formula & symmetry & case & functional & remark & result & lab value \\
\hline
NbCrN & P4/nmm & - & DFT-PBEsol & without LO-TO splitting & highest Γ-point phonon frequency 588 cm⁻¹ & - \\
Al3 As5 B2 & #44 & -3% biaxial strain in the (100) plane & DFT-HSE06 & without LO-TO splitting & highest Γ-point phonon frequency 677 cm⁻¹ & - \\
Ag1 Br2 Rb3 & #139 & - & DFT-PBEsol & - & volume 42 Å³ per atom & - \\
Fe1 Ni1 Pd7 & #42 & - & MACE-MPA-0 (machine-learned potential) & - & volume 15 Å³ per atom & - \\
Ba2 Li1 N1 S1 & #123 & - & DFT-PBEsol & - & volume 23 Å³ per atom & - \\
Fr2Cs6Te3Se & Fmm2 & - & DFT-PBEsol & - & bulk elastic modulus 12 GPa & - \\
L12 Ni$_{3}$Ge & - & -1.5% biaxial strain in the (111) plane & DFT-r2SCAN & - & volume 11 Å³ per atom & - \\
As2 Au2 Ca1 Sr1 & #44 & - & optPBE-vdW & - & θ$_{D}$ from the mean sound velocity 217.7 K & - \\
Cd1 Ge1 Li2 Se2 Te2 & #42 & -1% biaxial strain in the (010) plane & DFT-PBEsol & without LO-TO splitting & highest Γ-point phonon frequency 398 cm⁻¹ & - \\
Ti3VC2P2 & P3m1 & - & HSE12 & - & mean density of states in a window of roughly ±0.2 eV centred on E$_{F}$ 0.277 states/eV per atom & - \\
Bi4 Cd1 Ge2 Zn1 & #82 & -1.5% biaxial strain in the (001) plane & DFT-PBEsol & - & volume 32 Å³ per atom & - \\
Ca1 O6 Pb2 Pt1 & #65 & +4.5% uniaxial strain along [100], other dimensions held & DFT-PBEsol & - & ΔE vs. the undeformed cell 18.09 meV/atom; σ (uniaxial, tension positive) 8.655 GPa & - \\
Ag2 As1 Cu1 Se4 & #82 & - & DFT-PBEsol & - & volume 24 Å³ per atom & - \\
C1 Fe2 Ga2 Y1 & #123 & - & DFT-r2SCAN & - & E$_{form}$ -0.2 eV per atom & - \\
Al2 As2 In1 N1 & #44 & -0.75% biaxial strain in the (100) plane & DFT-PBEsol & - & lowest zone-center optical phonon frequency (negative if imaginary) 91.81 cm⁻¹ & - \\
Ag2 Ru1 W1 & #119 & - & DFT-PBEsol & - & lowest zone-center optical phonon frequency (negative if imaginary) 95.68 cm⁻¹ & - \\
Ba2ZnCd & Fm-3m & - & DFT-PBEsol & - & E$_{form}$ -0.2 eV per atom & - \\
Bi1 Co1 Ti1 & #216 & - & DFT (LDA) & - & elastic constant C$_{44}$ 48.91 GPa; ν$_{VRH}$ 0.318; longitudinal sound velocity v$_{l}$ (polycrystalline) 4.747 km s⁻¹; polycrystalline transverse sound velocity 2.452 km s⁻¹; θ$_{D}$ from the mean sound velocity 317.3 K & - \\
Al3 Ta2 & #12 & on the lattice of V2Al3 & DFT-r2SCAN & - & calculated band gap E$_{g}$ 0.0 eV & - \\
ε-Fe$_{3}$N & - & - & PBEsol+DMFT & - & maximum PM-phase persistent d-shell moment 1.235 μ_B; largest equal-time local magnetic moment of any d shell 2.143 μ_B; quasi-particle mass in units of the bare band mass 2.843 & - \\
Mo1 Nb1 Pd1 Ta1 & #216 & - & DFT-r2SCAN & - & volume 17 Å³ per atom & - \\
As2 B1 In4 P1 Sb2 & #8 & -2.4% biaxial strain in the (001) plane, other dimensions held & DFT-PBEsol & - & lowest zone-center optical phonon frequency (negative if imaginary) 14.81 cm⁻¹ & - \\
Al4 O7 Sr1 & #15 & +2% uniaxial strain along [010], other dimensions held & DFT-PBEsol & - & lowest zone-center optical phonon frequency (negative if imaginary) 98.64 cm⁻¹; relative permittivity ε$_{r}$ (electronic contribution, averaged over directions) 2.837; zero-frequency electronic refractive index (directional average) 1.684 & unstrained Al4 O7 Sr1 (C2/c): refractive index = 1.623 (at 589 nm, middle principal value) \\
Ta7Cr & Cmmm & - & DFT-HSE06 & - & calculated band gap E$_{g}$ 0.0 eV & - \\